According to r2SCAN+rVV10, Bi1 Np1 Rb2 Se4 (P2/m) has a magnetization M of 0.00 μB per atom.
At the r²SCAN level, the 119Sn Mössbauer spectrum of In1 Mg4 Sn3 Sr2 (P-4m2) shows an average Mössbauer isomer shift (IS) referenced to CaSnO₃ or SnO₂ of 1.90 mm/s.
According to r²SCAN, In1 N1 Y2 (R-3m) has an electronic density of states at the Fermi level N(E_F) of 0.51 per eV per atom.
At the r2SCAN+rVV10 level, Br8 Na6 Tl1 (Fm-3m) shows a Tl 6s projected DOS at the Fermi level (states/eV per Tl atom) of 0.58, a Tl 6p projected DOS at the Fermi level (states/eV per Tl atom) of 0.001 and a Br 4p projected DOS at the Fermi level (states/eV per Br atom) of 0.13.
At the r²SCAN level, Co1 La1 P1 (I4₁md) shows a La 5d projected DOS at the Fermi level (states/eV per La atom) of 0.15, a La 4f projected DOS at the Fermi level (states/eV per La atom) of 0.031, a Co 3d projected DOS at the Fermi level (states/eV per Co atom) of 0.41 and a P 3p projected DOS at the Fermi level (states/eV per P atom) of 0.039.
According to r²SCAN, Ge3 Ni1 Tm1 (Cmmm) has a cell volume per atom of 17.4 A^3/atom.
At the r²SCAN level, O4 Pm1 Rb2 Tb1 (P2/m) shows an n-type DOS effective mass of 0.67 m_e, an effective density of states in the conduction band at room temperature of 1.4e+19 cm^-3, an energy separation to the next conduction band of 0.12 eV, an effective mass (holes) of 2.5 m_e, a density-of-states mass m_d* for holes of 6.9 m_e and a valence band effective density of states N_v at room temperature of 4.5e+20 cm^-3.
According to r²SCAN, SrLa2Pd9 (R-3m) has an ε_2^inter(3 eV) of 14 and an ε_2^inter(5 eV) of 7.1.
At the r²SCAN level, Ir2 Sc1 Zn1 (P4/mmm) shows an EFG V_zz (Sc) of -1.45 ×10²¹ V/m², a η_Q(Sc) of 0.00, a Sc quadrupolar coupling constant C_Q (absolute value) of 7.69 MHz, a highest zero-field quadrupole resonance frequency of the Sc nuclei of 1.65 MHz, an EFG V_zz (Zn) of -0.91 ×10²¹ V/m² and a η_Q(Zn) of 0.00.
According to HSE, Ba2 O6 Pr1 W1 (C2/m) (remark: 4f levels left out) has a theoretical min. direct gap of 1.01 eV.
At the r²SCAN level, Mn2CoSnC (C2/m) shows a magnetization M of 0.00 μB per atom.
According to r²SCAN, S1 Te2 Zr8 (C2/m) has a Re ε_r at 633 nm wavelength of 1.8 and an imaginary part of the dielectric function at 633 nm of 21.
According to r²SCAN, Au1 Ga1 La1 Zn2 (Imm2) has a Ga quadrupolar coupling constant C_Q (absolute value) of 9.81 MHz and a highest zero-field quadrupole resonance frequency of the Ga nuclei of 5.00 MHz.
According to r²SCAN, Ge1 Si1 (Pmma) has a K/μ of 1.35, a longitudinal speed of sound of 6.55 km/s, a v_t of 4.00 km/s, an average sound velocity of 4.42 km/s, a Debye characteristic temperature of 474 K and a κ_L,min of 1.1 W/mK.
At the r2SCAN+U level, Ba1 Fe4 O8 Sr1 (Cmc2₁) shows a max. atomic-sphere spin moment m_s of 3.67 Bohr magnetons and an energy of the lowest competing magnetic order relative to the lowest altermagnetic order of -32 meV per magnetic atom.
At the GW (G0W0 from r2SCAN) level, Al2 S2 Se2 Sr1 (Cccm) shows a theoretical band gap of 5.13 eV.
According to r²SCAN, Al1 Mo4 O16 Rb5 (P1) has an E above hull of 48 meV/atom, a cohesive energy (E_coh) of 5.20 eV atom⁻¹ and a density of 3.62 g/cm3.
At the r2SCAN shifted to the HSE06 gap level, CdGeN2 (I-42d) shows a theoretical absorption onset energy minus bandgap of 0.07 eV, a direct absorption edge (α = 10 μm⁻¹) of 3.24 eV, an α at 589 nm (direct transitions only) of 1.1 per μm and a limiting efficiency of a 0.5-micrometre-thick solar cell based on the direct absorption spectrum of 19.4 %.
At the r²SCAN level, Mn1 V3 (Cmcm) shows a V 3d projected DOS at the Fermi level (states/eV per V atom) of 0.89 and a Mn 3d projected DOS at the Fermi level (states/eV per Mn atom) of 0.46.
According to r²SCAN, Sc3PtCu2In3 (P-62m) has a width of the energy range where the principal components of Re ε differ in sign of 0.00 eV and a mean imaginary dielectric constant ε₂ due to interband transitions at wavelengths of 800 to 2500 nm of 32.
At the r2SCAN+rVV10 level, CrTeS (P3m1) shows a Re ε_r at 633 nm wavelength of 3.9 and an imaginary part of the dielectric function at 633 nm of 11.
According to r²SCAN, Al1 Ni6 Pd1 (P4/mmm) has an ε_2^inter(0.5 eV) of 80, an ε_2^inter(0.75 eV) of 55, an ε_2^inter(1 eV) of 44, an ε_2^inter(1.25 eV) of 32, an ε_2^inter(1.5 eV) of 25 and an ε_2^inter(2 eV) of 20.
At the r²SCAN level, BaCaMnS3 (Pnma) shows a C11 of 92.0 GPa, a C12 of 30.1 GPa, a C13 of 39.1 GPa, a C22 of 87.4 GPa, a C23 of 23.3 GPa and a C33 of 88.3 GPa.
According to HSE, Au1 Ba2 Se5 Te1 (Cmc2₁) has a theoretical band gap including spin-orbit coupling of 0.00 eV.
At the r²SCAN level, F12 K1 Li4 Pd3 (Im-3) shows an average Bader charge of K of 0.89 e, an average Bader charge of Li of 0.92 e, an average Bader charge of Pd of 1.31 e and an average Bader charge of F of -0.71 e.
According to r²SCAN, Cu2 La1 Lu1 O2 S2 (P4mm) has an electron effective mass m* of 0.38 m_e.
At the r²SCAN level, Co3 Lu2 Si5 (C2/c) shows a distance between the nearest cobalt and silicon atoms of 2.22 Å and a distance between the nearest lutetium and silicon atoms of 2.81 Å.
At the r²SCAN level, Au2 Hf1 Pd6 (P4₂/mnm) shows a σ_abs/V for a small spherical nanoparticle in water at λ = 400–700 nm of 14 μm²/μm³ and a σ_abs/V for a small spherical nanoparticle in water at λ = 700–1350 nm of 5.6 μm²/μm³.
At the r2SCAN shifted to the HSE06 gap level, SrIrTeO6 (P312) shows a theoretical absorption onset energy minus bandgap of 0.04 eV, a direct absorption edge (α = 10 μm⁻¹) of 1.86 eV, an α at 589 nm (direct transitions only) of 19 per μm and a limiting efficiency of a 0.5-micrometre-thick solar cell based on the direct absorption spectrum of 22.1 %.
At the r²SCAN level, Sc1 Y1 Zn1 (Pnma) shows a colour parameter L* of 76, a color coordinate a* of 1, a colour coordinate b* of 0.00 and a C* (CIELAB color) of 1.
At the r2SCAN+rVV10 shifted to the HSE06 gap level, I5 In4 K1 (I4/m) shows a theoretical absorption onset energy minus bandgap of 0.02 eV, a direct absorption edge (α = 10 μm⁻¹) of 2.75 eV, an α at 589 nm (direct transitions only) of 1.4 per μm and a limiting efficiency of a 0.5-micrometre-thick solar cell based on the direct absorption spectrum of 20.3 %.
According to r²SCAN, Cs2 Hg1 N2 O6 (C2/m) has a b-axis hole mass m_h,b of 1.4 m_e and a hole effective mass along the c axis of 6.9 m_e.